## Ru2RhNi2Pt5 (space group R-3m, no. 166)
PBEsol results
density of states within about 0.2 eV of the Fermi level: 1.524 states/eV per atom

## WTa5Ag2 (space group P-4m2, no. 115)
rMS-RPBEl results
density of states within about 0.2 eV of the Fermi level: 1.389 states/eV per atom